Calculated properties

red lead [Pbam, No. 55] | DD-r²SCANH | calculated minimum direct energy gap 2.972 eV
alpha-quartz GeO2 [P3121] | DD-RSH-CAM | calculated minimum direct energy gap 8.007 eV; vs experiment: band gap = 6.6 eV (hexagonal, quartz type)
magnesium gold fluoride MgAu2F8 [C2/m, No. 12] | HSE | calculated minimum direct energy gap 3.757 eV
BeO [F-43m], +1.5% biaxial strain in the (001) plane | GLLB-SC | calculated minimum direct energy gap 10.93 eV; vs experiment: unstrained BeO (P63mc): band gap = 10.5 eV (300 K, average over anisotropy)